Simulation summary

r²SCAN + harmonic transition-state theory predicts that I diffusing interstitially in orthorhombic TiSi2 [Fddd] (in its equilibrium configuration I kicks out a host Si and occupies its site, along the fastest diffusion direction [001], axes chosen with a shortest and c longest) (remark: not checked against measurements; the small cell strains the interstitial, raising its energy; the small cell strains the saddle, raising its energy; one saddle of the network is mostly a move of host atoms, with an assumed prefactor; one hop wasn't confirmed by a DFT saddle, so a barrier may be higher; most of the impurity would be trapped at vacancies, so a measured diffusivity would be lower) has a log₁₀ D (D in m²/s) at 100 °C of -46.6, a log₁₀ D (D in m²/s) at 400 °C of -28.6, a log₁₀ D (D in m²/s) at 800 °C of -20.3, an Arrhenius activation energy Ea of diffusion at 400 °C of 2.98 eV and a log10 of the diffusion pre-exponential factor D0 (m²/s) at 400 °C of -6.3.

r²SCAN + harmonic transition-state theory predicts that C diffusing interstitially in hexagonal TaN [P-62m] (resting configuration: C substituting for N, displaced N atom pushed off its site, minimum-diffusivity direction within the (001) plane) (remark: not checked against measurements; the lowest interstitial has a host atom off its site, which may take a high barrier to reach; in the undisturbed crystal it would dissolve less, bind to vacancies much more strongly and perhaps move faster; one saddle of the network is mostly a move of host atoms, with an assumed prefactor; a lower path may have been missed; most of the impurity would be trapped at vacancies, so a measured diffusivity would be lower; reaching this path from the most stable site may cost more) has a log₁₀ D (D in m²/s) at 100 °C of -73.8, a log₁₀ D (D in m²/s) at 400 °C of -43.7, a log₁₀ D (D in m²/s) at 800 °C of -29.8, an Arrhenius activation energy Ea of diffusion at 400 °C of 5.00 eV and a log10 of the diffusion pre-exponential factor D0 (m²/s) at 400 °C of -6.3.